Calculated properties

Crystal; Case; Functional; Remark; σDW [mJ/m²]; Barrier for rigid one-step wall motion, O staying in its cation tetrahedron [mJ/m²]
180° polarization domain wall on the (010) plane of orthorhombic ZrO2 (space group No. 29, Pca2_1); tetragonal displacement pattern conserved, polar layers translated by 1/2 unit cell, (εa, εb) = (+3%, 0%) perpendicular to P; LDA on r2SCAN+rVV10 geometries; not checked against measurements; 310; 54.5